Calculated properties

| Compound | System | Method | Remark | Distance from Cu to its nearest atom [Å] |
|---|---|---|---|---|
| an extra Cu atom in amorphous GeO2 | charge -1, mean over cells' lowest sites | DFT (r2SCAN) | this method missed its lab check; a learned potential made the glass | 2.03 |